DFT results

C2/m β-Ga$_{2}$O$_{3}$ with 2.78% F-for-O substitution (1.6×10²¹ dopants per cm³), uncharged dopants in a regular array, each next to 3 gallium atoms (1 in tetrahedral positions), r2SCAN lattice as before doping, mirror-only site symmetry, SOC ignored
functional: LAK on r2SCAN geometries
remark: the same calculation in HSE06 missed its lab check; another form is close in energy, and other methods may prefer it
band-filling shift of the absorption edge for as many electrons in the rigid bands of the dopant-free host: 1.350 eV
electron optical mass (pristine host, rigid-band model, same carrier concentration): 0.483 mₑ
unscreened plasma energy of the undoped host in the rigid-band approximation at the same electron concentration: 2.13 eV

hydrogen-doped SnO$_{2}$ (P42/mnm) with [H_O] = 8.6×10²⁰ cm⁻³ (1.56% of that sublattice), periodically doped with neutral impurities, r2SCAN cell parameters from before doping, excluding SOC
functional: HSE06 on r2SCAN geometries
remark: this method missed its lab check
band-filling shift of the absorption edge for as many electrons in the rigid bands of the dopant-free host: 1.295 eV
electron optical mass (pristine host, rigid-band model, same carrier concentration): 0.361 mₑ
unscreened plasma energy of the undoped host in the rigid-band approximation at the same electron concentration: 1.81 eV

Ge (Fd-3m) doped with 0.781 at.% substitutional Bi (3.4×10²⁰ cm⁻³), periodically repeated neutral dopants, lattice constants fixed at the undoped r2SCAN values, no SOC, L-point conduction band edge
functional: r2SCAN meta-GGA
remark: the same calculation in HSE06 missed its lab check; the sampled k-points may miss some valleys
optical gap widening in a charged cell of the undoped host with as many extra electrons and a uniform positive background: 0.370 eV
optical effective mass for the same electron doping modelled by a uniform neutralising background instead of dopants: 0.145 mₑ
Drude plasma frequency of the pristine host with the same electron concentration and a uniform compensating background: 1.80 eV

SnO2 (P42/mnm) with Mo on 2.08% of the Sn sites (5.7×10²⁰ cm⁻³), periodic array of neutral dopants, at the undoped r2SCAN lattice, no spin-orbit coupling
functional: r2SCAN meta-GGA
remark: the same calculation in HSE06 missed its lab check; dopant states pin the Fermi level, so the carrier count is an estimate
band-filling shift of the absorption edge for as many electrons in the rigid bands of the dopant-free host: 0.376 eV
electron optical mass (pristine host, rigid-band model, same carrier concentration): 0.264 mₑ
unscreened plasma energy of the undoped host in the rigid-band approximation at the same electron concentration: 0.735 eV

tantalum-doped SnO$_{2}$ (P42/mnm) with [Ta_Sn] = 5.7×10²⁰ cm⁻³ (2.08% of that sublattice), periodically doped with neutral impurities, r2SCAN cell parameters from before doping, excluding SOC
functional: TASK on r2SCAN geometries
remark: the same calculation in HSE06 missed its lab check
band-filling shift of the absorption edge for as many electrons in the rigid bands of the dopant-free host: 0.956 eV
electron optical mass (pristine host, rigid-band model, same carrier concentration): 0.358 mₑ
unscreened plasma energy of the undoped host in the rigid-band approximation at the same electron concentration: 1.49 eV

rhombohedral InGaZnO$_{4}$ (R3m) with Al substituting for 11.1% of the Zn (1.4×10²¹ dopants per cm³), Ga and Zn ordered into separate layers, periodic impurities in the neutral charge state, lattice vectors from r2SCAN before doping, SOC off
functional: HSE06 on r2SCAN geometries
remark: this method missed its lab check
band-filling shift of the absorption edge for as many electrons in the rigid bands of the dopant-free host: 1.341 eV
electron optical mass (pristine host, rigid-band model, same carrier concentration): 0.455 mₑ
unscreened plasma energy of the undoped host in the rigid-band approximation at the same electron concentration: 2.03 eV

zinc-doped GaAs (F-43m) with a dopant concentration of 6.9×10²⁰ atoms/cm³ (3.12% of the gallium replaced), periodically doped with neutral impurities, r2SCAN cell parameters from before doping, excluding SOC
functional: HSE06 on r2SCAN geometries
remark: this method missed its lab check
optical band gap widening: 0.401 eV
optical (conductivity) effective mass of holes: 0.402 mₑ
unscreened plasma frequency: 1.53 eV

SnO2 (P42/mnm) with W on 3.12% of the Sn sites (8.6×10²⁰ cm⁻³), periodic array of neutral dopants, at the undoped r2SCAN lattice, no spin-orbit coupling
functional: r2SCAN meta-GGA
remark: the same calculation in HSE06 missed its lab check
band-filling shift of the absorption edge for as many electrons in the rigid bands of the dopant-free host: 1.279 eV
electron optical mass (pristine host, rigid-band model, same carrier concentration): 0.377 mₑ
unscreened plasma energy of the undoped host in the rigid-band approximation at the same electron concentration: 1.78 eV

magnesium-doped InP (F-43m) with a dopant concentration of 6.1×10²⁰ atoms/cm³ (3.12% of the indium replaced), periodically repeated neutral impurity, at the pure host's r2SCAN+rVV10 lattice constants, SOC not included
functional: LAK on r2SCAN geometries
remark: the same calculation in HSE06 missed its lab check
optical band gap widening: 0.351 eV
optical (conductivity) effective mass of holes: 0.570 mₑ
unscreened plasma frequency: 1.22 eV

silicon-doped InAs (F-43m) with a dopant concentration of 6.6×10²⁰ atoms/cm³ (3.7% of the arsenic replaced), periodically repeated neutral impurity, at the pure host's r2SCAN+rVV10 lattice constants, SOC not included
functional: HSE06 on r2SCAN geometries
remark: this method missed its lab check
optical bandgap increase with E$_{F}$ lowered rigidly in the undoped host bands to give the same hole count: 0.414 eV
hole optical mass from rigid-band filling of the pure host to the same carrier concentration: 0.457 mₑ
unscreened Drude plasma frequency of the pure host with equivalent rigid-band hole doping: 1.41 eV

beryllium-doped InAs (F-43m) with a dopant concentration of 6.6×10²⁰ atoms/cm³ (3.7% of the indium replaced), periodically repeated neutral impurity, at the pure host's r2SCAN+rVV10 lattice constants, SOC not included
functional: HSE06 on r2SCAN geometries
remark: this method missed its lab check
optical band gap widening: 0.427 eV
optical (conductivity) effective mass of holes: 0.464 mₑ
unscreened plasma frequency: 1.40 eV

P6_3mc ZnO with a substitutional F_O concentration of 5.9×10²⁰ cm⁻³ (1.39% of O sites), periodically doped with neutral impurities, r2SCAN cell parameters from before doping, excluding SOC
functional: LAK on r2SCAN geometries
remark: the same calculation in HSE06 missed its lab check
band-filling shift of the absorption edge for as many electrons in the rigid bands of the dopant-free host: 0.923 eV
electron optical mass (pristine host, rigid-band model, same carrier concentration): 0.398 mₑ
unscreened plasma energy of the undoped host in the rigid-band approximation at the same electron concentration: 1.43 eV